DFT results

Crystal & System & Theory & Remark & Result \\
\hline
In-Ga-O in the amorphous phase (In:Ga at. ratio 1:5) & O atom (of a hydroxyl; neighbours Ga at 1.98 Å (which has 5 O), In at 2.29 Å (5 O), In at 2.57 Å (4 O); H at 0.976 Å; 0.98 Å from the defect) at interstitial H (charge -1; as a hydroxyl; nearest metals Ga at 2.6 Å, Ga at 2.6 Å, In at 2.8 Å, Ga at 3.1 Å and Ga at 3.1 Å) & r²SCAN & such values missed their lab check; a learned potential made the glass; metals trap two of the electrons, and in HSE06 such forms are almost never as stable as charge +1 & quadrupole coupling C_Q of ¹⁷O -5.71 MHz; field-gradient asymmetry η 0.66 \\
a-In–Ga–Zn–O with cation ratio In:Ga:Zn = 2:1:1 & O atom (bonded to 3 In and 1 Zn at 2.01 to 2.21 Å), defect-free, quenched sample 3 & LAK on r²SCAN geometries & such values missed their lab check; a learned potential made the glass & quadrupole coupling C_Q of ¹⁷O 3.98 MHz \\
amorphous In-Ga-Zn oxide (In:Ga:Zn = 5:1:3) & O atom (bonded to 3 In and 1 Zn at 1.95 to 2.24 Å), defect-free, quenched sample 3 & r²SCAN & such values missed their lab check; a learned potential made the glass & quadrupole coupling C_Q of ¹⁷O 3.65 MHz; field-gradient asymmetry η 0.17 \\
a-In–Ga–Zn–O with cation ratio In:Ga:Zn = 3:1:2 & O atom (bonded to 2 In and 1 Zn; to 3 In and 1 Zn without the defect; 3.89 Å from the defect) at interstitial H (charge +1; as a hydroxyl; nearest metals In at 2.6 Å, In at 2.7 Å, In at 2.8 Å, Ga at 2.8 Å and In at 2.9 Å) & LAK on r²SCAN geometries & such values missed their lab check; a learned potential made the glass & quadrupole coupling C_Q of ¹⁷O 3.63 MHz \\
amorphous InGaZnO4 of low density (4.75 g/cm³) & O atom (bonded to 2 Ga and 1 Zn; 2.08 Å from the defect) at an O vacancy holding two H (charge +2; as one H on metal and a hydroxyl; the missing O was bonded to 2 In, 1 Ga and 1 Zn; nearest metals Ga at 1.9 Å, In at 2.2 Å, In at 2.6 Å, Zn at 2.6 Å and Zn at 3.5 Å) & LAK on r²SCAN geometries & such values missed their lab check; a learned potential made the glass & quadrupole coupling C_Q of ¹⁷O -4.11 MHz \\
amorphous Ga2O3 & O atom (bonded to 3 Ga; 2.47 Å from the defect) at an O vacancy holding one H (charge +1; as H on metal; the missing O was bonded to 3 Ga; nearest metals Ga at 1.7 Å, Ga at 1.8 Å, Ga at 2.4 Å, Ga at 3.0 Å and Ga at 3.1 Å) & HSE06 on r²SCAN geometries & such values missed their lab check; a learned potential made the glass; includes a lasting rearrangement of the glass & quadrupole coupling C_Q of ¹⁷O 5.74 MHz \\
amorphous Ga-Zn oxide (Ga:Zn = 1:1) & O atom (bonded to 2 Ga and 1 Zn; 3.32 Å from the defect) at an O vacancy (charge 0; the missing O was bonded to 1 Ga and 3 Zn; nearest metals Zn at 1.5 Å, Ga at 1.7 Å, Zn at 1.8 Å, Zn at 2.5 Å and Ga at 3.3 Å) & LAK on r²SCAN geometries & such values missed their lab check; a learned potential made the glass; the sign means little, as η is near 1 & quadrupole coupling C_Q of ¹⁷O -4.40 MHz \\
a-In–Ga–Zn–O with cation ratio In:Ga:Zn = 2:1:2 & O atom (bonded to 1 Ga and 3 Zn; 2.99 Å from the defect) at an O vacancy holding one H (charge -1; as H on metal; the missing O was bonded to 1 In, 1 Ga and 2 Zn; nearest metals Ga at 1.5 Å, In at 1.9 Å, Zn at 2.2 Å, In at 3.0 Å and In at 3.6 Å) & LAK on r²SCAN geometries & such values missed their lab check; a learned potential made the glass; metals trap two of the electrons, and in HSE06 such forms are almost never as stable as charge +1 & quadrupole coupling C_Q of ¹⁷O -3.74 MHz \\
a-In–Ga–Zn–O with cation ratio In:Ga:Zn = 4:2:3 & O atom (bonded to 2 In and 2 Zn; 3.24 Å from the defect) at an O vacancy holding one H (charge +1; as H on metal; the missing O was bonded to 1 In, 1 Ga and 1 Zn; nearest metals Ga at 1.9 Å, Zn at 2.3 Å, In at 2.6 Å, Zn at 3.0 Å and In at 3.5 Å) & r²SCAN & such values missed their lab check; a learned potential made the glass & quadrupole coupling C_Q of ¹⁷O -2.56 MHz; field-gradient asymmetry η 0.43 \\
In-Ga-O in the amorphous phase (In:Ga at. ratio 1:1) & O atom (bonded to 1 In and 2 Ga; 2.89 Å from the defect) at interstitial H (charge +1; as a hydroxyl; nearest metals Ga at 2.3 Å, Ga at 2.3 Å, Ga at 2.5 Å, Ga at 2.9 Å and In at 3.2 Å) & HSE06 on r²SCAN geometries & such values missed their lab check; a learned potential made the glass & quadrupole coupling C_Q of ¹⁷O 5.66 MHz \\
a-In–Ga–Zn–O with cation ratio In:Ga:Zn = 1:2:1 & O atom (bonded to 1 In, 2 Ga and 1 Zn at 1.85 to 2.49 Å), defect-free, quenched sample 3 & HSE06 on r²SCAN geometries & such values missed their lab check; a learned potential made the glass & quadrupole coupling C_Q of ¹⁷O 2.31 MHz \\
amorphous In-Zn oxide (In:Zn = 2:1) & O atom (bonded to 2 In and 2 Zn at 1.92 to 2.39 Å), defect-free, quenched sample 1 & LAK on r²SCAN geometries & such values missed their lab check; a learned potential made the glass & quadrupole coupling C_Q of ¹⁷O 1.30 MHz \\
In-Zn-O in the amorphous phase (In:Zn at. ratio 1:5) & O atom (bonded to 1 In and 3 Zn; 3.96 Å from the defect) at an O vacancy holding two H (charge 0; as two H on metals; the missing O was bonded to 1 In and 3 Zn; nearest metals Zn at 2.0 Å, Zn at 2.1 Å, In at 2.4 Å, Zn at 2.6 Å and Zn at 2.6 Å) & r²SCAN & such values missed their lab check; a learned potential made the glass & quadrupole coupling C_Q of ¹⁷O 1.64 MHz; field-gradient asymmetry η 0.53 \\
amorphous Ga-Zn oxide (Ga:Zn = 1:5) & O atom (bonded to 1 Ga and 3 Zn at 1.81 to 2.20 Å), defect-free, quenched sample 1 & HSE06 on r²SCAN geometries & such values missed their lab check; a learned potential made the glass & quadrupole coupling C_Q of ¹⁷O 3.60 MHz \\
In-Ga-O in the amorphous phase (In:Ga at. ratio 1:2) & O atom (bonded to 1 In and 2 Ga; 2.62 Å from the defect) at an O vacancy (charge 0; the missing O was bonded to 1 In and 2 Ga; nearest metals Ga at 1.6 Å, Ga at 1.7 Å, In at 2.2 Å, In at 3.3 Å and Ga at 3.5 Å) & LAK on r²SCAN geometries & such values missed their lab check; a learned potential made the glass & quadrupole coupling C_Q of ¹⁷O 5.77 MHz \\
a-In–Ga–Zn–O with cation ratio In:Ga:Zn = 1:3:2 & O atom (of a hydroxyl; neighbours Ga at 1.95 Å (which has 3 O), In at 2.15 Å (6 O); H at 0.988 Å; 0.99 Å from the defect) at interstitial H (charge -1; as a hydroxyl; nearest metals Ga at 2.4 Å, In at 2.7 Å, In at 2.8 Å, Ga at 3.1 Å and Zn at 3.4 Å) & r²SCAN & such values missed their lab check; a learned potential made the glass; metals trap two of the electrons, and in HSE06 such forms are almost never as stable as charge +1 & quadrupole coupling C_Q of ¹⁷O 5.79 MHz; field-gradient asymmetry η 0.75 \\